DFT results

## NaP2BiSe6 [P21], +1% biaxial strain in the (001) plane
MACE-MPA-0 (machine-learned potential) results
strain-induced change in total energy: 0.374 meV atom⁻¹
average in-plane stress (tensile positive): 0.215 GPa

## GaAl<sub>7</sub>N<sub>8</sub> (gallium aluminum nitride) [P3m1], (0001) in-plane biaxial strain of -0.75%
SevenNet-l3i5 (machine-learned potential) results
strain-induced change in total energy: 1.670 meV atom⁻¹
average in-plane stress (tensile positive): -3.359 GPa

## FeCo3 [Pmm2], -1% biaxial strain in the (001) plane
EAM (force field) results
strain-induced change in total energy: 1.628 meV atom⁻¹
average in-plane stress (tensile positive): -2.535 GPa

## Al3 Ga5 S2 Se6 [P3m1], (0001) biaxial strain, ε<sub>∥</sub> = +2%, ε<sub>⊥</sub> = 0
SevenNet-0+D3(BJ) (machine-learned potential) results
strain-induced change in total energy: 5.707 meV atom⁻¹
average in-plane stress (tensile positive): 1.871 GPa

## In4 N1 P3 [P-43m], (001) in-plane biaxial strain of +1.6%
GFN1-xTB (tight binding) results
strain-induced change in total energy: 3.085 meV atom⁻¹
average in-plane stress (tensile positive): 1.268 GPa

## MnP-type NiSi [Pnma], (001) in-plane biaxial strain of +0.8%
PET-OMat-S (machine-learned potential) results
strain-induced change in total energy: 1.175 meV atom⁻¹
average in-plane stress (tensile positive): 1.929 GPa

## CdO, sheet, -1.2% biaxial strain in its plane
rSCAN results
remark: doubtful
strain-induced change in total energy: 5.518 meV atom⁻¹
mean in-plane stress (σ<sub>xx</sub> + σ<sub>yy</sub>)/2 (negative in compression): -1.256 N/m

## KCo2In9 [P6/mmm], +3% biaxial strain in the (10-10) plane
MACE-MPA-0 (machine-learned potential) results
strain-induced change in total energy: 7.764 meV atom⁻¹
average in-plane stress (tensile positive): 1.593 GPa

## Ge1 Mg2 O6 Ti1 [R3], under uniaxial strain of +1% in the [0001] direction, other dimensions fixed
rigid-ion Morse (force field) results
strain-induced change in total energy: 0.890 meV atom⁻¹
σ<sub>uniaxial</sub> (tensile > 0): 2.763 GPa

## HfTi<sub>2</sub>Se<sub>6</sub> (hafnium titanium selenide), nanosheet, +2.4% in-plane uniaxial strain perpendicular to the shortest lattice vector, other dimensions fixed
PET-OMat-S (machine-learned potential) results
strain-induced change in total energy: 4.027 meV atom⁻¹
σ<sub>2D</sub> (uniaxial, tensile positive): 1.376 N/m

## Cu2 S1 Se3 Sn1 Zn1 [Cm], (001) in-plane biaxial strain of +2%
PET-OMat-S (machine-learned potential) results
strain-induced change in total energy: 3.867 meV atom⁻¹
average in-plane stress (tensile positive): 1.308 GPa

## BiSbSeTe2, sheet, +1.5% biaxial strain in its plane
PBE results
strain-induced change in total energy: 3.140 meV atom⁻¹
mean in-plane stress (σ<sub>xx</sub> + σ<sub>yy</sub>)/2 (negative in compression): 1.053 N/m

## Sr<sub>2</sub>FeTaO<sub>6</sub> (strontium iron tantalum oxide) [P4/mmm], +0.8% strain applied along the [100] axis
SevenNet-0 (machine-learned potential) results
strain-induced change in total energy: 0.693 meV atom⁻¹
σ<sub>uniaxial</sub> (tensile > 0): 2.090 GPa

## ZnMn<sub>2</sub>Te<sub>4</sub> (zinc manganese telluride) [Fd-3m], (111) in-plane biaxial strain of -0.75%
CHGNet 0.3.0 (machine-learned potential) results
strain-induced change in total energy: 0.259 meV atom⁻¹
average in-plane stress (tensile positive): -0.190 GPa

## Ge1 Si3 Sn4 [Pmm2], (010) in-plane biaxial strain of -1.2%
r2SCAN results
strain-induced change in total energy: 3.486 meV atom⁻¹
average in-plane stress (tensile positive): -1.636 GPa

## C-type Y<sub>2</sub>O<sub>3</sub>, (001) in-plane biaxial strain of -1%
PBEsol results
strain-induced change in total energy: 2.120 meV atom⁻¹
average in-plane stress (tensile positive): -2.225 GPa